Simulation summary

With G0W0@ωB97X-D3(BJ)//ωB97X-D3(BJ), we obtain for gaseous Ga(CH2tBu)Cl2 (name: dichloro(neopentyl)gallium) (remark: not checked against measurements) a negative of the energy of occupied level 20 relative to vacuum, counted from the highest, degenerate levels grouped of 27.2 eV and a negative of the energy of occupied level 21 relative to vacuum, counted from the highest, degenerate levels grouped of 27.3 eV.
Calculations on gaseous ZnCl(dmae) (name: chloro(2-dimethylaminoethoxo)zinc) with G0W0@ωB97X-D3(BJ)//ωB97X-D3(BJ) (remark: not checked against measurements) yield a negative of the energy of occupied level 20 relative to vacuum, counted from the highest, degenerate levels grouped of 21.6 eV, a negative of the energy of occupied level 21 relative to vacuum, counted from the highest, degenerate levels grouped of 23.7 eV, a negative of the energy of occupied level 22 relative to vacuum, counted from the highest, degenerate levels grouped of 24.0 eV, a negative of the energy of occupied level 23 relative to vacuum, counted from the highest, degenerate levels grouped of 24.2 eV, a negative of the energy of occupied level 24 relative to vacuum, counted from the highest, degenerate levels grouped of 29.3 eV and a negative of the energy of occupied level 25 relative to vacuum, counted from the highest, degenerate levels grouped of 30.0 eV.